Simulation summary

1. transition state of the gas-phase silylation Ru(acac)2(CO)2 + SiH2Cl2 → Ru(SiHCl2)(acac)(CO)2 + Hacac, singlet path; Hacac: acetylacetone (enol), acac: acetylacetonate: ωB97X-D3(BJ) length of the breaking Ru–O bond 2.06 Å, Mayer bond order of the breaking Ru–O bond 0.49, length of the breaking H–Si bond 1.81 Å, Mayer bond order of the breaking H–Si bond 0.28, distance between the Ru and Si atoms of the bond being made 2.42 Å, MBO of the forming Ru–Si bond 0.76